{"compound": "orthorhombic Al₄Mo₂NbPt₂", "space_group": "#21", "system": "under an applied pressure of 4 GPa", "method": "HSE03", "density of states N(E) averaged over approximately EF ± 0.2 eV [states/eV per atom]": 0.583}
{"compound": "monoclinic O₇PdY₄", "space_group": "#12", "method": "GW (G₀W₀@r2SCAN)", "calculated smallest direct gap [eV]": 3.082}
{"compound": "tetragonal S₄Sc₅Sn", "space_group": "#87", "method": "WC", "calculated band-gap energy [eV]": 0.00}
{"compound": "orthorhombic AlF₈Nb", "space_group": "#38", "method": "rSCAN", "remark": "doubtful: it includes the strain energy of another functional's geometry", "heat of formation [eV per atom]": -3.35}